r2SCAN+rVV10 predicts that the band of the bend of CH bonded to two C and Ir (mixed with the skeletal bend at CH bonded to two C and Ir; the 2nd highest in wavenumber of 5 such; one mode per cell) at the reacting site after the step O-H* + Ir(MeCp)(chd) → O-Ir(chd)* + MeCpH (chd = 1,3-cyclohexadiene) on α-cristobalite SiO2(101) with 4.9 single silanols per nm² (1.6 nm² cell) (remark: not checked against measurements; the product may have lower forms) has an infrared band strength per cell for out-of-plane polarisation of 2.2 km/mol.